crystal	case	functional	remark	Zn 2p3/2 CLS relative to the substrate component [eV]	Zn 2p3/2 CLS in the initial-state approximation, relative to the substrate peak [eV]
(0001)-oriented wurtzite-phase ZnO, surface-hydroxylated to 5.6 bridging OH groups/nm²	surface Zn atom (bonded to 4 O, and to O of the adsorbate; 1.2 Å below the adsorbate-free surface's top heavy atom; one of 2 alike) beside intact adsorbed hexafluoroacetylacetone (enol), coverage 0.92 per nm²	r²SCAN ΔSCF on r²SCAN+rVV10 geometries	its lab check passed, but had no case like this; the slab has an unscreened polarization field; the slab's own field lowers the top's lines by roughly 0.2 eV against the substrate's; a bond of the surface opens	0.20	-0.10